Formula	Symmetry	Case	Theory	Result
trigonal Sn2Mo2S7Se	#156	+0.5% uniaxial deformation along [11-20]	PBE+D3(BJ)	lattice constant a 3.368 Å; lattice constant c 24.11 Å; density 5.120 g/cm³; mean distance to the nearest neighbour 2.514 Å; shortest distance from Mo to its first shell of neighbours 2.452 Å; longest distance from Mo to its first shell of neighbours 2.459 Å
Hf2TiNb2N5	Immm	+1.5% biaxial strain in the (010) plane	DFT (PBEsol)	lattice constant a 3.156 Å; lattice constant b 4.373 Å; lattice constant c 15.76 Å; density 10.09 g/cm³; mean distance to the nearest neighbour 2.185 Å; shortest distance from Ti to its first shell of neighbours 2.177 Å
Pd4GeSi	C2/m	-	DFT (PBEsol)	lattice constant a 7.197 Å; lattice constant b 3.937 Å; lattice constant c 7.176 Å; density 9.328 g/cm³; mean distance to the nearest neighbour 2.445 Å; β of the conventional cell 112.8 °
rhombohedral TaNbC2	#166	-	DFT-LDA	lattice constant a 3.130 Å; lattice constant c 15.35 Å; density 11.40 g/cm³; mean distance to the nearest neighbour 2.209 Å; shortest distance from Ta to its first shell of neighbours 2.205 Å; longest distance from Ta to its first shell of neighbours 2.205 Å